DFT results

| formula | space group | case | functional | volume [Å^3/atom] |
|---|---|---|---|---|
| rhombohedral zinc metagermanate (ZnGeO3) | R-3, No. 148 | - | DFT-r2SCAN | 10.1 |
| tetragonal Cd4 S1 Se2 Te1 | I-42m, No. 121 | - | r2SCAN-L | 29.8 |
| monoclinic In1 N8 Sc6 Y1 | C2/m, No. 12 | +2% equibiaxial strain in (001) | DFT-r2SCAN | 12.4 |
| orthorhombic Ga1 Mg2 N4 Sb1 | Pmc21, No. 26 | - | DFT-PBEsol | 13.0 |
| tetragonal Ag1 Au2 Sb1 | P4/mmm, No. 123 | - | DFT-r2SCAN | 19.6 |
| monoclinic Cd1 Mg2 Se4 Sn1 | C2/m, No. 12 | - | DFT-r2SCAN | 22.9 |
| orthorhombic Co2 Ni1 Pd1 Ru4 | Amm2, No. 38 | - | PET-OMat-S (machine-learned potential) | 12.9 |
| rhombohedral Ga1 La1 Y3 Zn3 | R-3m, No. 166 | R-3m-type order, 25% pairs of dissimilar atoms | DFT-PBEsol | 22.7 |
| monoclinic O6 Sn1 Sr2 Zr1 | C2/m, No. 12 | - | SevenNet-0 (machine-learned potential) | 14.1 |
| rhombohedral Hg2 Pb1 Se4 Zn1 | R3m, No. 160 | - | PET-OMAD-S (machine-learned potential) | 29.0 |
| Mg3Cd2HgTe6 | Cm | -3% uniaxial strain along [100] | PET-MAD-S 1.6 (machine-learned potential) | 34.2 |
| TaP | Fm-3m | - | DFT-r2SCAN | 16.1 |
| orthorhombic Mg1 Se2 Sn2 Te1 | Fmm2, No. 42 | - | DFT (LDA) | 26.2 |
| Cr2S2ClI | Pmm2 | - | rev-vdW-DF2 | 22.5 |
| monoclinic Ru1 Se4 | C2/m, No. 12 | +3% equibiaxial strain in (001) | rev-vdW-DF2 | 22.1 |
| tetragonal Hf1 Lu2 N2 S2 | I4/mmm, No. 139 | - | DFT-PBEsol | 16.3 |